Computed values

ordered Mg<sub>0.5</sub>Zn<sub>0.5</sub>Te (space group Pna2<sub>1</sub>), temp. 300 K by r2SCAN+rVV10 → phonon thermal conductivity along the a axis 9.1 W/mK, b-direction phonon thermal conductivity k<sub>ph</sub> 9.3 W/mK, κ<sub>L</sub> along c 11 W/mK
BiMgVO<sub>5</sub> (bismuth magnesium vanadium oxide) (space group P2<sub>1</sub>/c), temp. 600 K by r2SCAN → phonon thermal conductivity along the a axis 1.8 W/mK, b-direction phonon thermal conductivity k<sub>ph</sub> 1.6 W/mK, κ<sub>L</sub> along c 1.8 W/mK